{"formula": "4H-silicon carbide", "case": "Y(Si), polytype 4H, cubic (k) Si site, charge state -1, N_def = 1E20 cm^-3, direction-averaged, carrier scattering of phonons omitted", "xc": "r²SCAN + T-matrix and Boltzmann transport", "remark": "this method missed its lab check on dopants that give free carriers; the defect's scattering is probably a little low", "lattice thermal conductivity at 300 K with a boundary scattering length of 20 nm [W/m-K]": 25.2, "lattice thermal conductivity at 300 K with a boundary scattering length of 100 nm [W/m-K]": 52.5, "lattice thermal conductivity at 300 K with a boundary scattering length of 1000 nm [W/m-K]": 82.6}
{"formula": "ZnInGaO4", "sg": "R3m", "case": "N on O's site, ordered model, (3 Ga + 1 Zn)-coordinated O site, charge -1, no free-carrier scattering, 1e20 defects/cm³", "xc": "r²SCAN + T-matrix and Boltzmann transport", "remark": "this method missed its lab check on dopants that give free carriers; the defect's scattering is probably a little low; the real, disordered material conducts heat much less well", "lattice thermal conductivity perpendicular to the c axis at 300 K [W/m-K]": 26.3, "lattice thermal conductivity along the c axis at 300 K [W/m-K]": 19.0}
{"formula": "diamond cubic silicon", "case": "F(i), q = -1, defect density 1×10²⁰ cm⁻³, without phonon-carrier scattering", "xc": "r²SCAN + T-matrix and Boltzmann transport", "remark": "this method missed its lab check on dopants that give free carriers", "lattice thermal conductivity at 300 K with a boundary scattering length of 20 nm [W/m-K]": 14.4, "lattice thermal conductivity at 300 K with a boundary scattering length of 100 nm [W/m-K]": 29.0, "lattice thermal conductivity at 300 K with a boundary scattering length of 1000 nm [W/m-K]": 50.9}
{"formula": "bixbyite indium oxide", "sg": "Ia-3", "case": "Mg(In), C2 site of the In sublattice, net charge -1, ignoring scattering by free electrons and holes", "xc": "r²SCAN + T-matrix and Boltzmann transport", "remark": "this method missed its lab check on dopants that give free carriers; the defect's scattering is probably a little low", "phonon thermal conductivity at 300 K and a defect density of 1 × 10¹⁷ cm⁻³ [W/m-K]": 13.4, "kL (300 K, defect conc. 1e18 cm⁻³) [W/m-K]": 13.4, "lattice thermal conductivity at 300 K for a defect concentration of 1 × 10¹⁹ cm⁻³ [W/m-K]": 13.4, "lattice contribution to the thermal conductivity at 300 K with 1 × 10²⁰ defects per cm³ [W/m-K]": 12.7, "lattice part of the thermal conductivity at 300 K with 1 × 10²¹ defects per cm³ [W/m-K]": 9.76}
{"formula": "wurtzite aluminum nitride", "case": "W(Al), orientation-averaged, defect charge +1, spin moment 2 μB, concentration 1·10²⁰ cm⁻³, neglecting scattering by free electrons and holes", "xc": "r²SCAN + T-matrix and Boltzmann transport", "remark": "this method missed its lab check on dopants that give free carriers; the defect's scattering is probably a little low; leaves out scattering by the defect's spin or reorientation", "lattice thermal conductivity at 300 K with defect scattering from force-constant changes only [W/m-K]": 204}
{"formula": "wurtzite gallium nitride", "case": "Pt(Ga), neutral defect with 3 unpaired electrons, concentration 1 × 10²⁰ cm⁻³, directionally averaged", "xc": "HSE06 (partly with r²SCAN force constants) + T-matrix and Boltzmann transport", "remark": "the same calculation in r2SCAN missed its lab check; leaves out scattering by the defect's spin or reorientation", "lattice thermal conductivity at 300 K with a boundary scattering length of 20 nm [W/m-K]": 17.1, "lattice thermal conductivity at 300 K with a boundary scattering length of 100 nm [W/m-K]": 36.4, "lattice thermal conductivity at 300 K with a boundary scattering length of 1000 nm [W/m-K]": 59.9}
{"formula": "α-alumina", "case": "N(O), neutral defect, S = 1/2, concentration 1 × 10²⁰ cm⁻³, directionally averaged", "xc": "PBEsol (partly with r²SCAN force constants) + T-matrix and Boltzmann transport", "remark": "the same calculation in r2SCAN missed its lab check; leaves out scattering by the defect's spin or reorientation", "lattice thermal conductivity at 300 K with a boundary scattering length of 20 nm [W/m-K]": 12.3, "lattice thermal conductivity at 300 K with a boundary scattering length of 100 nm [W/m-K]": 20.6, "lattice thermal conductivity at 300 K with a boundary scattering length of 1000 nm [W/m-K]": 30.1}
{"formula": "cubic diamond (carbon)", "case": "W(C), uncharged, 2 unpaired e⁻", "xc": "HSE06 (partly with r²SCAN force constants) + T-matrix and Boltzmann transport", "remark": "the same calculation in r2SCAN missed its lab check; leaves out scattering by the defect's spin or reorientation; from a small supercell, whose images affect the defect strongly", "phonon thermal conductivity at 300 K and a defect density of 1 × 10¹⁷ cm⁻³ [W/m-K]": 2590, "kL (300 K, defect conc. 1e18 cm⁻³) [W/m-K]": 2380, "lattice thermal conductivity at 300 K for a defect concentration of 1 × 10¹⁹ cm⁻³ [W/m-K]": 1510, "lattice contribution to the thermal conductivity at 300 K with 1 × 10²⁰ defects per cm³ [W/m-K]": 431}